Calculated properties

r2SCAN+rVV10 on r2SCAN geometries run on Si(100)-(2×1) in the aligned arrangement of NH2 and H, one of each per dimer, the NH2 all on the same side of the row, recoil ejection of Si from the surface, Si pushed directly away from the surface along its normal, 4 Si-Si bonds holding it, 3.49 Å beneath the uppermost atom, 1.18 nm² cell at 0 K (remark: the same calculation in r2SCAN missed its lab check on differences between elements' cohesive energies) finished: vertical dissociation energy for removing a neutral silicon atom at fixed geometry = 9.07 eV
r2SCAN+rVV10 on r2SCAN geometries run on amorphous HfO2 (6.7 OH per nm²) after substitution of Br for OH at 6.7 per nm², recoil ejection of HfBr3 from the surface, HfBr3 kicked as a unit along the outward surface normal, shared ligands included, bound by 2 Hf-O and 1 Br-Hf bonds, Hf 2.07 Å below the topmost atom, 1.19 nm² supercell, T = 0 K (remark: not checked against measurements; a learned potential made the glass) finished: frozen-fragment dissociation energy for loss of neutral HfBr3 = 8.96 eV